[GFN1-xTB (tight binding)] MoS₂Se₂W (P6̄m2), +1.5% equibiaxial strain in (0001): electron effective mass m* = 0.55 m₀
[DFT (PBE)] InAlN2 (P3m1): calculated bandgap = 0.31 eV [expt.: Al0.5In0.5N (alloy, wurtzite, P63mc): optical gap 2.56 eV (film, sputtered on sapphire, degenerate n-type 10^20-10^21 cm-3, Burstein-Moss shifted)]
[DFT (PBEsol)] WMoO6 (P4mm) (remark: without LO-TO splitting): highest optical phonon frequency at Γ = 1009 cm^-1
[GFN1-xTB (tight binding)] GeSi (P3m1), +3% (0001) biaxial strain, out-of-plane dimension fixed: lowest zone-center optical phonon frequency (negative if imaginary) = 51.40 cm^-1
[PBE+D3(BJ)] HfSSe (Pm), -0.5% equibiaxial strain in (001): unit cell dimension a = 6.293 Å, unit-cell edge length b = 3.641 Å, c = 11.91 Å, mass density = 7.049 g/cm3, average nearest-neighbor distance = 2.572 Å, d_min(Se–first shell) = 2.645 Å
[LDA+SOC] MoRe₃S₄Te₄ (R3m): density of states N(E) averaged over approximately EF ± 0.4 eV = 0.254 states/eV per atom
[RPBE] MgPbSeTe (P3m1): volume = 38.8 Å³/atom
[DFT (PBE)] Cu₄O₈SiSn (P2/m), +3% equibiaxial strain in (001): calculated bandgap = 0.00 eV
[DFT (PBEsol)] AsCdGeP (R3m), [0001] axis strained uniaxially by -1%: calculated bandgap = 0.00 eV
[DFT (PBEsol)] SnGeO4 (P2/c), -3.6% biaxial strain in the (100) plane, other dimensions held: static dielectric constant κ = 13.7
[DFT (PBEsol)] CrHf₄N₅ (I4/m): magnetic moment = 0.19 μB per atom
[MACE-MPA-0 (machine-learned potential)] CdO₇Ta₂Zn (Imma): lowest zone-center optical phonon frequency (negative if imaginary) = -105.9 cm^-1